Computed values

pseudomorphic molybdenum on a bare ZrN (100) surface, 1 ML
functional: r2SCAN+rVV10
Φ: 3.65 eV
shortest distance between the first layer and substrate N atoms: 2.05 Å
Bader charge q per atom, first atomic layer: -0.07 e
absolute Hirshfeld spin moment per atom of the top layer: 1.98 μ_B
surface d-band center vs. E_F, top layer: 0.10 eV

Mn on an Al site at the Σ3 (112)[1-10] symmetric tilt grain boundary of L1_2-ordered Al3Sc, solute coverage of one atom per 1.64 nm²
functional: RPBE
remark: not checked against measurements
energy change on moving the solute from a substitutional site in bulk Al3Sc to the most stable segregation site: 0.04 eV

the reaction B2* → 2 B* on Al/Co-terminated CoAl(110)
functional: rev-vdW-DF2
remark: the saddle has no imaginary mode on a rigid slab
breaking B–B bond length in the transition state: 2.04 Å
net Bader charge of the adsorbate at the transition state: -0.90 e
E_ZPE(TS) − E_ZPE(IS): -0.06 eV

interstitial H in amorphous In-Zn oxide (In:Zn = 1:1), 162-atom sample no. 2, Fermi level at the conduction band minimum, against ½H2
functional: HSE06 (relaxed in HSE06)
remark: a learned potential made the glass; the activation energy is too high, to judge by measurements
ΔE_f(min) + ΔE_m(long-range) for charge state +1: -0.09 eV

gaseous ZrCl2(SMe), name: dichloro(methanethiolato)zirconium
functional: ωB97M-V//ωB97X-D3(BJ)
remark: not checked against measurements
IE_ad: 7.25 eV

5-fold site on the GaF3(01-12) surface, reaction Ga* + 3 F* + Zn(C2H5)2(g) → Ga vacancy + GaF2(C2H5)(g) + ZnF(C2H5)(g) at a top Ga atom (originally bonded to 5 F), 2.01 nm² surface cell
functional: rev-vdW-DF2//r2SCAN+rVV10
remark: r2SCAN+rVV10 missed its lab check on which materials etch
overall reaction energy per removed atom: 2.96 eV

amorphous InGaZnO4 generated with a cooling rate of 270 K/ps, Ga atom (bonded to 5 O at 1.87 to 2.10 Å), pristine structure from quench run 7
functional: r²SCAN
remark: such values missed their lab check; a learned potential made the glass
⁷¹Ga C_Q: -12.7 MHz
η_Q: 0.14

CNH2(ads) → NH2(ads) + C(ads) on mixed-terminated (Ni/Si) NiSi(111)
functional: optB88-vdW//rev-vdW-DF2
remark: not checked against measurements; the surface itself rearranges
reaction energy for separately adsorbed reactants and products: -0.50 eV

gas-phase reaction Zn(hfac)2 + H2O → Zn(OH)(hfac) + Hhfac, hfac: hexafluoroacetylacetonato
functional: ωB97M(2)//PBE0-D3(BJ)
remark: not checked against measurements
heat of reaction at 298 K (ΔH, negative if exothermic): 112.0 kJ/mol

Ir(111) bearing 1.0 terrace Br per nm², etch step *IrBr2 + *Br → IrBr3(g) (the Ir is an adatom, and takes Br from the terrace), 1.02 nm² surface cell
functional: rev-vdW-DF2//r2SCAN+rVV10
remark: not checked against measurements
ΔE_reaction (product adsorbed, most stable form found): -0.02 eV

aqueous cleavage of the Si-O bond of Si(OH)2-O in the ring Si(OH)2O(Si(OH)2O)2 (a cluster model of strained SiO2) by HF, 1 M etchant, 3 more waters treated explicitly, associative channel
functional: r2SCAN-D4/SMD//B3LYP-D4
remark: this method missed its lab check
maximum Gibbs energy rise from the reactants or any minimum to a later transition state at 25 °C: 37.9 kJ/mol
log10 of the Eyring rate constant per bond (s⁻¹) at 25 °C and 1 M etchant: 6.1

amorphous phase of Zn2SiO4, reaction Si-O + HF → Si-F + H-O of one molecule with one Si-O bond, at one typical 1.63 Å bond of the attacked SiO4 unit, leaving O shared by 1 Si and 2 Zn, its other bonds at 122° and 129° to this one
functional: transition-state theory on r2SCAN+rVV10
remark: not checked against measurements; a learned potential made the glass; other bonds change too; the molecule is no longer intact at the start; rough, as the saddle's unstable mode wasn't resolved; a higher saddle may lie on the way; no tunnelling or back reaction
log10 of the pre-exponential factor in s⁻¹ at 25 °C, including the zero-point contribution: 12.7
log10 of the pre-exponential factor in s⁻¹ at 400 °C, including the zero-point contribution: 12.7
log10 of the pre-exponential factor in s⁻¹ at 900 °C, including the zero-point contribution: 12.8

decomposition of surface-bound H2 to 2 surface-bound hydrogen atoms on Mo(110) already carrying 5.3 Cl per nm², surface cell area 1.12 nm²
functional: optB88-vdW//rev-vdW-DF2
remark: not checked against measurements
reaction energy for separately adsorbed reactants and products: -0.95 eV

N-Si2 dangling bond near the polar Al0.25Ga0.75N/Si3N4 interfaces, 2.7 Å into the amorphous Si3N4 from interface 1, the metal face, (0001), of Al0.25Ga0.75N against Si3N4, total charge 0, reaction: N• + H2 → N-H + H
functional: HISS
remark: one path at one site in one model; the dangling bond's spin starts on another atom; the released atom ends up bonded, not free; not checked against measurements
ΔE = E_final − E_initial: -1.78 eV

the aqueous oxidation of the Ge-H bond of GeH(GeH3)2-H (a cluster model of germanium) by H2O2, 4 further explicit waters, etchant at 1 mol/L, one-step oxidation
functional: ωB97M-V/SMD//B3LYP-D4
remark: this method missed its lab check; the change with temperature is unreliable; B3LYP-D4 and ωB97M-V disagree, so the saddle may be misplaced; probably too high, as this functional overestimates saddles with a long O-O bond; ωB97M-V's barriers for Ge and SiGe are far above those from measured etch rates
maximum Gibbs energy rise from the reactants or any minimum to a later transition state at 80 °C: 167.0 kJ/mol
log10 of the Eyring rate constant per bond (s⁻¹) at 80 °C and 1 M etchant: -11.8

single Mo adatom on Si0.5Ge0.5(100)-(2×1), with one H on each dimer atom, surface reaction allowed
functional: rev-vdW-DF2
remark: the same calculation in r2SCAN+rVV10 missed its lab check; an atom lies within the surface; it reacts with the surface, and a lower structure may well be missing
E_bind vs. free atom (> 0 if bound): 3.26 eV

gas-phase dissociative ionization e⁻ + Ir(hfac)(CO) → Ir(hfac) + CO⁺ + 2 e⁻, hfac: hexafluoroacetylacetonato
functional: r2SCAN-D4//ωB97X-D3(BJ)
remark: not checked against measurements
thermochemical threshold at 0 K: 17.12 eV

extra Cu atom in OSG (SiCOH) in which one quarter of the bridges are CH2, mean over the most stable site of each cell
functional: PBEsol on r2SCAN geometries
remark: not checked against measurements; the glass is a bond-switching model
(1+/1-) thermodynamic transition level above the valence band edge: 2.85 eV

amorphous Si3N4, surface groups: 4.3 NH2/nm² + 4.3 NH/nm², full inhibitor layer of imidazole (bound by imidazole → C3H3N2* + H*, opening a bond of the surface), 1.16 nm² supercell, coverage of 1.7 molecules/nm²
functional: r2SCAN+rVV10
remark: one more molecule would fit; one patch of a glass that a learned potential made; sensitive to the site; the slab has a lower form; this layer may not form
slab HOMO energy vs. vacuum: -5.72 eV
E_CBM − E_vac of the slab: -1.56 eV

appearance of F⁺ from gaseous PF3 under electron impact (co-products: PF2 + 2 e⁻)
functional: CCSD(T)//ωB97X-D3(BJ)
remark: not checked against measurements
thermochemical threshold at 0 K: 22.97 eV

ring-to-chain isomerization of adsorbed C6 on Si-terminated NiSi2(111), chain-C6: a chain of bare carbon atoms, ring-C6: a ring of bare carbon atoms
functional: harmonic transition-state theory on r2SCAN+rVV10//rev-vdW-DF2
remark: the same calculation in rev-vdW-DF2 missed its lab check on barriers; the surface itself rearranges
base-10 logarithm of the forward reaction rate constant in s⁻¹ at 200 °C: 8.0
base-10 logarithm of the forward reaction rate constant in s⁻¹ at 300 °C: 9.0
base-10 logarithm of the forward reaction rate constant in s⁻¹ at 400 °C: 9.6
log10 of the reverse rate constant in s⁻¹ at 300 °C: -4.8

gas-phase ion-pair process e⁻ + Y(NH2)2 → Y(NH2)⁺ + NH2⁻ + e⁻
functional: B2GP-PLYP-D3(BJ)//ωB97X-D3(BJ)
remark: not checked against measurements
thermochemical threshold at 0 K: 9.01 eV

shorted FeCAP made of (001)-oriented Pca21 Hf0.5Zr0.5O2 and Mo(110) electrodes, 8 cation planes thick, ordered alloy, bcc Mo strained to fit the film, abrupt single-domain model, polarization counted from cubic fluorite, with 1/2 O removed for each outermost cation at its top interface, polarized toward the top interface
functional: r2SCAN+rVV10
remark: not checked against measurements
ΔΦ_Bn (top interface, vs. stoichiometric interface): -0.43 eV

elementary step RuO(OH)* + * → RuO2* + H* on Ru(10-11)
functional: harmonic transition-state theory on RPBE//rev-vdW-DF2
base-10 logarithm of the forward reaction rate constant in s⁻¹ at 200 °C: 4.4
base-10 logarithm of the forward reaction rate constant in s⁻¹ at 300 °C: 6.0
base-10 logarithm of the forward reaction rate constant in s⁻¹ at 400 °C: 7.1
base-10 logarithm of the per-site reverse rate constant in s⁻¹ at 300 °C and unit coverages: 3.3

amorphous phase of Si2N2O, reaction Si-O + NH3 → Si-NH2 + H-O of one molecule with one Si-O bond, scission of one 1.63 Å bond chosen for its low-lying transition state, with 3 O and 1 N around the attacked silicon and 2 Si subtending 120° at the leaving oxygen
functional: PBE0-D3(BJ) on r2SCAN+rVV10 geometries
remark: a learned potential made the glass; the attacked bond doesn't fully break
calculated E_g (Γ point, TS): 6.00 eV
calculated Γ–Γ gap of the periodic cell in the product configuration: 5.99 eV

dissociation of adsorbed Ti(NH2)Cl into adsorbed Ti(NH)Cl and H on the N/Ti-terminated TiN(100) surface
functional: r2SCAN+rVV10//rev-vdW-DF2
remark: the same calculation in rev-vdW-DF2 missed its lab check; the barrier may be too low, as DFT didn't follow the whole path
activation barrier relative to the adsorbed reactant: 0.85 eV

alpha-Al2O3 [No. 167], C_{i}
functional: r2SCAN with HSE06 band edges
remark: a lower state may be missing; an unsure finite-size correction; the host's gap may be too narrow
(4+/2+) thermodynamic transition level above the valence band edge: 3.28 eV
(4+/2+) thermodynamic transition level below the conduction band edge: 4.83 eV

Co_i in amorphous HfSiO4, q = +3, midgap Fermi level, mean over the most stable site in each supercell
functional: r2SCAN+rVV10 on r2SCAN geometries
remark: not checked against measurements; a learned potential made the glass
formation energy in the Co-rich limit (bulk Co reference): 2.97 eV
E_sol (ref. free Co atom): -1.92 eV

diamond cubic Si [No. 227], Al_{Si}-Co_{i} complex, charge 0, spin 1, about C3v symmetry, nucleus: Si with 4 Si at 2.35 to 2.36 Å, 4.48 Å from the atom with the most spin, mean of 6 alike
functional: HSE
remark: the isotropic part lacks core polarization
²⁹Si isotropic hf coupling (A_xx + A_yy + A_zz)/3: -4.71 MHz
anisotropic part b of the silicon-29 hyperfine interaction (where A∥ = a + 2b): -0.47 MHz

one copper atom incorporated on the molybdenum sublattice of tetragonal MoSi2 at 1.1 Å below the silicon-terminated (112) face
functional: BEEF-vdW on rescaled rev-vdW-DF2 geometries
remark: the same calculation in rev-vdW-DF2 missed its lab check on pure metals; metastable, as a structure with a displaced host atom lies lower
substitution energy of Cu for Mo relative to bulk Cu and bulk Mo: 2.37 eV
energy of the impurity at this site relative to the same kind of site 5.0 Å deep (negative means more stable here): -0.58 eV

bare Au(111) substrate, ordered monolayer of the phosphonic acid C12H27O3P (R-PO(OH)2 → RPO3* + H2, R = dodecyl), molecules packed at 3.43 per nm², 1 to a cell
functional: r2SCAN+rVV10 on rev-vdW-DF2 geometries
remark: this kind of calculation missed its lab check; such changes were mostly too negative; without the herringbone reconstruction
coating-induced work function change: 0.14 eV

isolated neutral S–S atom pair, lowest-energy electronic solution found, vs. two non-interacting atoms
functional: scalar-relativistic Hartree-Fock
remark: not checked against measurements
energy relative to the separated atoms at R = 1.6 Å: -0.177 eV
energy relative to the separated atoms at R = 1.8 Å: -2.160 eV